Simulation summary

Within DFT (r2SCAN), zinc diffusion along the Σ5 (210)[001] symmetric tilt grain boundary in fcc copper (remark: this method missed its lab check) is found to have an energy of the substitutional Zn above the most stable state of Zn there of 0.00 eV, an energy of the pair of substitutional Zn and a vacancy on Cu sites above the most stable state of Zn there of 0.33 eV and an energy of the Zn interstitial or interstitialcy above the most stable state of Zn there of 0.32 eV.